Computed values

- cleavage of adsorbed CH₃C(CH₂)CH₂ into a surface-bound trimethylenemethane ligand and one hydrogen adatom on Mo(111), tmm: trimethylenemethane: harmonic transition-state theory on r²SCAN+rVV10//rev-vdW-DF2 (remark: the same calculation in rev-vdW-DF2 missed its lab check on barriers) log10 of the forward rate constant in s⁻¹ (200 °C) 9.9, log10 of the forward rate constant in s⁻¹ (300 °C) 10.4, log10 of the forward rate constant in s⁻¹ (400 °C) 10.7, log10 of the backward rate constant in s⁻¹ (300 °C, per site at unit coverages) 5.0
- surface reaction CHCHCHCHC_ads → CHCCHCHC_ads + H_ads on single-crystal W(110): harmonic transition-state theory on rev-vdW-DF2 (remark: this method missed its lab check on barriers) log10 of the forward rate constant in s⁻¹ (200 °C) 10.7, log10 of the forward rate constant in s⁻¹ (300 °C) 11.1, log10 of the forward rate constant in s⁻¹ (400 °C) 11.3, log10 of the backward rate constant in s⁻¹ (300 °C, per site at unit coverages) 2.8
- the reaction cyclo[CH2CH2CH2CH2CH2CH]* → cyclo[CH2CH2CH2CH2CHCH]* + H* on Al-terminated γ-TiAl(110): harmonic transition-state theory on rev-vdW-DF2 (remark: this method missed its lab check on barriers) log10 of the forward rate constant in s⁻¹ (200 °C) 3.6, log10 of the forward rate constant in s⁻¹ (300 °C) 5.3, log10 of the forward rate constant in s⁻¹ (400 °C) 6.5, log10 of the backward rate constant in s⁻¹ (300 °C, per site at unit coverages) 2.2
- reaction Ni(tmeda)Cl* + Al(CH3)3Cl* → Ni(tmeda)(CH3)Cl* + Al(CH3)2Cl* on Al/Ni-terminated NiAl(110), tmeda: tetramethylethylenediamine: harmonic transition-state theory on optB88-vdW//rev-vdW-DF2 (remark: the same calculation in rev-vdW-DF2 missed its lab check on barriers; the barrier may be far too high, as the path may not begin at the reactant's lowest pose; only an estimate, as no saddle converged; further bonds break past the saddle) log10 of the forward rate constant in s⁻¹ (200 °C, per site at unit coverages) -14.6, log10 of the forward rate constant in s⁻¹ (300 °C, per site at unit coverages) -9.7, log10 of the forward rate constant in s⁻¹ (400 °C, per site at unit coverages) -6.3
- reaction NbH2Cp2* → NbHCp2* + H* on Si-terminated NbSi2(10-12): harmonic transition-state theory on rev-vdW-DF2 (remark: this method missed its lab check on barriers) log10 of the forward rate constant in s⁻¹ (200 °C) 8.8, log10 of the forward rate constant in s⁻¹ (300 °C) 9.6, log10 of the forward rate constant in s⁻¹ (400 °C) 10.2, log10 of the backward rate constant in s⁻¹ (300 °C, per site at unit coverages) 9.0
- reaction AlH3(N(CH3)3)* → AlH2(N(CH3)3)* + H* on Ir(111) precovered with 11.6 F per nm², in-plane cell area 1.03 nm²: harmonic transition-state theory on RPBE//rev-vdW-DF2 (remark: it may split as it lands; the saddle has no imaginary mode on a rigid slab; may be too fast, as any rise to the separated fragments isn't counted) log10 of the forward rate constant in s⁻¹ (200 °C) 10.7, log10 of the forward rate constant in s⁻¹ (300 °C) 10.9, log10 of the forward rate constant in s⁻¹ (400 °C) 11.1
- fragmentation of surface-bound Mo(NH₂)Br₃ into surface-bound MoBr₃ and NH₂ on the (001) face of beta-Mo₂N terminated by molybdenum and nitrogen: harmonic transition-state theory on rev-vdW-DF2 (remark: this method missed its lab check on barriers; a reactant or product has no intact minimum; further bonds break past the saddle) log10 of the forward rate constant in s⁻¹ (200 °C) 1.9, log10 of the forward rate constant in s⁻¹ (300 °C) 3.9, log10 of the forward rate constant in s⁻¹ (400 °C) 5.2
- the reaction AlH2(EtCp)* → AlH2* + (EtCp)* on Al-terminated RuAl(100): harmonic transition-state theory on rev-vdW-DF2 (remark: this method missed its lab check on barriers) log10 of the forward rate constant in s⁻¹ (200 °C) 5.6, log10 of the forward rate constant in s⁻¹ (300 °C) 6.8, log10 of the forward rate constant in s⁻¹ (400 °C) 7.7, log10 of the backward rate constant in s⁻¹ (300 °C, per site at unit coverages) 7.7, log10 of the reaction probability per collision from the gas (300 °C) 0.0
- H-loss step CH₂CC* → CHCC* + H* on the ScSi(010) slab (Sc/Si-terminated, bulk cell edges c < a < b): harmonic transition-state theory on optB88-vdW//rev-vdW-DF2 (remark: the same calculation in rev-vdW-DF2 missed its lab check on barriers) log10 of the forward rate constant in s⁻¹ (200 °C) 1.6, log10 of the forward rate constant in s⁻¹ (300 °C) 3.7, log10 of the forward rate constant in s⁻¹ (400 °C) 5.2
- I atom transfer from adsorbed SiFI₂ to the Si-terminated (112) surface of tetragonal MoSi₂, leaving SiFI*: harmonic transition-state theory on r²SCAN+rVV10//rev-vdW-DF2 (remark: the same calculation in rev-vdW-DF2 missed its lab check on barriers) log10 of the forward rate constant in s⁻¹ (200 °C) 11.9, log10 of the forward rate constant in s⁻¹ (300 °C) 12.0, log10 of the forward rate constant in s⁻¹ (400 °C) 12.1, log10 of the backward rate constant in s⁻¹ (300 °C, per site at unit coverages) 8.8
- reaction ring-C6* → chain-C6* on Si-terminated C54-TiSi2(111), chain-C6: a chain of bare carbon atoms, ring-C6: a ring of bare carbon atoms: harmonic transition-state theory on r²SCAN+rVV10//rev-vdW-DF2 (remark: the same calculation in rev-vdW-DF2 missed its lab check on barriers; the surface itself rearranges) log10 of the forward rate constant in s⁻¹ (200 °C) 2.0, log10 of the forward rate constant in s⁻¹ (300 °C) 4.1, log10 of the forward rate constant in s⁻¹ (400 °C) 5.5, log10 of the backward rate constant in s⁻¹ (300 °C) -4.8
- the reaction SiBrCl3* → SiCl3* + Br* on Si-terminated TiSi(210) (axes b < c < a): harmonic transition-state theory on RPBE//rev-vdW-DF2 (remark: the reactant is unbound in this method, so this means little) log10 of the forward rate constant in s⁻¹ (200 °C) 7.6, log10 of the forward rate constant in s⁻¹ (300 °C) 8.4, log10 of the forward rate constant in s⁻¹ (400 °C) 9.0
- reaction of adsorbed H₂O with adsorbed Cl to form adsorbed HCl and adsorbed OH on the Al-terminated (110) facet of Al₃Ta: harmonic transition-state theory on rev-vdW-DF2 (remark: this method missed its lab check on barriers; a lower minimum lies just before the saddle) log10 of the forward rate constant in s⁻¹ (200 °C, per site at unit coverages) 8.3, log10 of the forward rate constant in s⁻¹ (300 °C, per site at unit coverages) 8.9, log10 of the forward rate constant in s⁻¹ (400 °C, per site at unit coverages) 9.4
- conversion of ZnCl* + H* to Zn* + HCl* over the nickel (111) surface: harmonic transition-state theory on r²SCAN+rVV10//rev-vdW-DF2 (remark: the same calculation in rev-vdW-DF2 missed its lab check on barriers; no saddle was found on the path) log10 of the forward rate constant in s⁻¹ (200 °C, per site at unit coverages) -5.4, log10 of the forward rate constant in s⁻¹ (300 °C, per site at unit coverages) -1.8, log10 of the forward rate constant in s⁻¹ (400 °C, per site at unit coverages) 0.8, log10 of the backward rate constant in s⁻¹ (300 °C, per site at unit coverages) 11.8
- reaction Cu(acac)2* → Cu(acac)* + acac* on Al-terminated θ-CuAl2(001) precovered with 1.6 acac per nm², 1.83 nm² cell, acac: acetylacetonate: harmonic transition-state theory on rev-vdW-DF2 (remark: this method missed its lab check on clean surfaces' barriers; the surface itself rearranges; the layer rearranges into a higher form than its reference, and a lower one may exist; it may split as it lands; the barrier may be far too high, as the path may not begin at the reactant's lowest pose; the saddle has no imaginary mode on a rigid slab; may be too fast, as any rise to the separated fragments isn't counted) log10 of the forward rate constant in s⁻¹ (200 °C) 3.6, log10 of the forward rate constant in s⁻¹ (300 °C) 5.1, log10 of the forward rate constant in s⁻¹ (400 °C) 6.2
- the reaction Rh(acac)(CO)2* → Rh(CO)2* + acac* on Si-terminated MnP-type RhSi(011) (axes b < a < c), acac: acetylacetonate: harmonic transition-state theory on RPBE//rev-vdW-DF2 log10 of the forward rate constant in s⁻¹ (200 °C) 13.0, log10 of the forward rate constant in s⁻¹ (300 °C) 13.0, log10 of the forward rate constant in s⁻¹ (400 °C) 13.0, log10 of the backward rate constant in s⁻¹ (300 °C, per site at unit coverages) 8.5, log10 of the reaction probability per collision from the gas (300 °C) 0.0